Computed values

DFT (PBE) gives ZrBeSi(11-20) (space group No. 194) (7.4 Å thick) (remark: doubtful: the k-points may have missed a band edge, or a crossing of bands) an electron affinity of 4.46 eV.
DFT (PBE) predicts that HfZrNb<sub>2</sub>O<sub>8</sub> (space group No. 121) (remark: doubtful: it includes the strain energy of another functional's geometry) has a mixing energy relative to HfNbO<sub>4</sub> and ZrNbO<sub>4</sub> in the P-4m2 structure of -0.273 meV per atom.
r2SCAN meta-GGA gives SnGe<sub>2</sub>Te<sub>3</sub>(010) (space group No. 8) (4.3 Å thick) an electron affinity of 4.14 eV.
HSE06 hybrid DFT gives a neutral scandium vacancy defect (Vac<sub>Sc</sub>) in Sc<sub>2</sub>MgO<sub>4</sub> (space group No. 227) (28-atom supercell) a theoretical max. energy gap near E<sub>F</sub> of 3.888 eV, a total spin moment m<sub>s</sub> of the cell of 3 μ_B and a largest atomic spin magnetic moment of 0.504 μ_B.
r²SCAN+D3(BJ) gives a 2D sheet of MoW<sub>2</sub>S<sub>6</sub> (space group No. 8) (number of layers: 1) an average distance from each atom to its closest neighbor of 2.404 Å, a thickness d from the bottommost to the topmost atom of 3.118 Å and a cell parameter a of 5.496 Å.
DFT (PBEsol) predicts that rocksalt NbC (space group No. 225) has a cell parameter a of 4.448 Å, a calculated density of 7.919 g/cm3, an average distance from each atom to its closest neighbor of 2.224 Å and an average distance d<sub>avg</sub> from Nb to the 6 nearest atoms of 2.224 Å. In experiments on it, a = 4.47 Å (face centered cubic) and the density is 7.78 g/cm³ (theoretical density).
DFT (PBE) predicts that CaMn<sub>2</sub>Ge<sub>2</sub>(100) (space group No. 139) (5.9 Å thick) has a work function φ of 3.40 eV.
DFT (PBEsol) predicts that BaSrZr<sub>2</sub>O<sub>6</sub>(100) (space group No. 121) (11.6 Å thick) has an IP of 5.86 eV.